Computed values

formula & symmetry & system & method & remark & result \\
\hline
ScTiAg4 & P4/mmm & - & r²SCAN with spin–orbit coupling & - & local orbital moment on Ti for spin quantisation along the c axis 0.011 μB \\
Ni6Au2NS & R-3m & - & r2SCAN & - & Au quadrupolar coupling magnitude 41.2 MHz; frequency of the uppermost Au NQR line 20.6 MHz \\
CaY3Ni14 & R3m & - & r²SCAN with spin–orbit coupling & - & MAE/V 0.020 MJ/m³; E_MCA 0.0024 meV per magnetic atom \\
Nb3CrB7 & Cmcm & - & r²SCAN with spin–orbit coupling & - & MAE/V 0.018 MJ/m³; E_MCA 0.011 meV per magnetic atom \\
BaSnS2 & Pm & - & r²SCAN+rVV10 & - & rms displacement of Ba along the a axis at 298 K 0.099 angstrom; √⟨u_b²⟩ of Ba at 298 K 0.094 angstrom; 298 K rms displacement ⟨u_c²⟩^(1/2) of barium atoms 0.110 angstrom; rms displacement of Sn along the a axis at 298 K 0.128 angstrom; √⟨u_b²⟩ of Sn at 298 K 0.116 angstrom; 298 K rms displacement ⟨u_c²⟩^(1/2) of tin atoms 0.104 angstrom \\
K2P2S6 & Immm & - & r²SCAN+rVV10 and r²SCAN & - & effective mass of the hole polaron 2.7 m₀ \\
fergusonite LuNbO4 & C2/c & F substitutional on O (FO), at (0.17, 0.29, 0.66), Wyckoff 8f, defect E_form minimized over allowed chemical potentials & r²SCAN with HSE06 band edges & further charges may be stable & energy of defect formation with the Fermi level at the gap centre -0.61 eV \\
SrYCuTe2S & Cmcm & - & r²SCAN with spin–orbit coupling & The undoped crystal's own electrons and holes change the coefficient by 10 μV/K or more up to 10¹⁸ per cm³ at 900 K, and the second set's often at heavier doping and lower temperature too. Those values hang on the gap, and on giving electrons and holes the same relaxation time. r2SCAN usually makes a gap too narrow. HSE06 gives these bands a gap of 1.04 eV & intrinsic carrier conc. (T = 300 K) 1.2e+13 per cm³ \\
GaAlSbAs & R3m & holes & HSE06 with spin–orbit coupling & - & Seebeck coefficient at 300 K and a carrier concentration of 1e+18 cm⁻³ 83 μV K⁻¹; Seebeck coefficient at 300 K and a carrier concentration of 1e+19 cm⁻³ 147 μV K⁻¹; Seebeck coefficient at 300 K and a carrier concentration of 1e+20 cm⁻³ 64 μV K⁻¹ \\
La3BeVS7 & P63 & - & r²SCAN with spin–orbit coupling & - & m_orb(V) for M ∥ [−0.20 1 0] -0.022 μB \\
Ni2Ir & C2/m & - & r2SCAN & - & EFG tensor eigenvalue V_zz for Ir -5.03 ×10²¹ V/m²; iridium electric field gradient (EFG) asymmetry parameter 0.69; Ir quadrupolar coupling magnitude 99.3 MHz; frequency of the uppermost Ir NQR line 53.4 MHz \\
AgSn4(PO4)6 & P-1 & at 300 K & r2SCAN & - & frequency at 90% cumulative lattice thermal conductivity 167 cm-1 \\
3R-MoSe2 & R3m & interstitial H (H_i) & HSE06 & - & (+1/0) defect level above the top of the valence band 1.12 eV; donor ionization energy (+1/0) 0.29 eV \\
Zr3Fe2In3 & P-62m & - & r²SCAN with spin–orbit coupling & - & MAE/V -0.64 MJ/m³; E_MCA -0.32 meV per magnetic atom \\
Ag2MoI4O14 & C2/c & based on the r2SCAN crystal structure & G0W0@PBE & - & theoretical smallest direct band-gap energy E_g,dir 4.00 eV \\
BaLaMg2 & P4/mmm & - & r2SCAN & - & La quadrupolar coupling magnitude 34.7 MHz; frequency of the uppermost La NQR line 7.43 MHz; EFG tensor eigenvalue V_zz for Mg -0.16 ×10²¹ V/m²; magnesium electric field gradient (EFG) asymmetry parameter 0.00; Mg quadrupolar coupling magnitude 0.761 MHz; frequency of the uppermost Mg NQR line 0.228 MHz \\